DFT results

Task: estimate the DFT-LDA result for K2PtS2 [Immm].
Answer: formation energy -1.1 eV per atom

Q: What does r²SCAN give for a nanosheet of GaSb (gallium antimonide)?
A: The density of states within about 0.2 eV of the Fermi level is 0.385 states/eV per atom.

Task: estimate the rSCAN result for ordered Ta0.5Nb0.5SiC2 [P3m1] (superlattice with 2/2 periodicity).
Answer: calculated band gap 0.0 eV

Q: What does PW91 give for Mo2NiAg [Pmm2]?
A: The density of states within about 0.4 eV of the Fermi level is 0.836 states/eV per atom.

Task: estimate the DFT-LDA result for a nanosheet of BiSbSeTe2 (two monolayers stacked with a 180° twist, tellurium above tellurium) (remark: doubtful).
Answer: electron affinity 5.2 eV

Task: estimate the revTPSS result for HfWN2 [P-6m2] (remark: doubtful: it includes the strain energy of another functional's geometry).
Answer: formation energy -1.0 eV per atom

Task: estimate the HSE06@PBE result for a nanosheet of InS (indium monosulfide) (180°-twisted bilayer with S in the hollow position).
Answer: ionization potential 6.5 eV

Task: estimate the GGA-PBEsol result for ZrTi2VSi2Ge2 [Pmm2] (1 + 1 superlattice).
Answer: volume 15 Å³ per atom

Task: estimate the DFT-LDA result for a nanosheet of SnS2 (tin disulfide) (two monolayers in the same orientation, sulfur above tin).
Answer: ionization potential 6.8 eV

Task: estimate the PBE+D3(BJ) result for a nanosheet of GaSe (gallium selenide) (180°-twisted bilayer with Se in the hollow position).
Answer: electron affinity 4.0 eV

Task: estimate the GGA-PBEsol result for rhodochrosite (MnCO3) [R-3c] (remark: not the ground state).
Answer: density 3.783 g/cm³, mean distance to the nearest neighbour 1.468 Å, lattice constant a 4.756 Å, lattice constant c 15.45 Å and mean distance from Mn to its 6 nearest neighbours 2.174 Å
Measurements on it find a density of 3.698 g/cm³ (rhodochrosite, 299 K, X-ray cell volume) and a = 4.74 Å (rhodochrosite).

Task: estimate the PW91 result for YScO3 [P63/mmc] (remark: doubtful: it includes the strain energy of another functional's geometry).
Answer: formation energy -3.7 eV per atom

Q: What does HSE06@PBE give for a sheet of InGaS2?
A: The calculated smallest direct gap is 2.942 eV.

Task: estimate the GGA-PBEsol result for PtNiZn2 [Pmmm].
Answer: volume 13 Å³ per atom

Task: estimate the GGA-PBEsol result for HfVO4 [Cmmm] (superlattice with 1/1 periodicity).
Answer: formation energy -2.8 eV per atom

Q: What does r²SCAN give for ZrSnGeSiO8 [Pm] (1 + 1 superlattice) (remark: doubtful: it includes the strain energy of another functional's geometry)?
A: The formation energy is -2.5 eV per atom.